{"compound": "Ga₂AlNP₂", "space_group": "P3m1, No. 156", "method": "PBEsol", "lowest optical phonon at the zone centre (negative if imaginary) [cm⁻¹]": 71.64}